First-principles data

Calculations on Pb2Cd2Sn4Te3S5 (Cm) with LDA (remark: doubtful: it includes the strain energy of another functional's geometry) yield an energy of mixing from PbCdSn2Te4 and PbCdSn2S4 in the Imma structure of 26.67 meV/atom.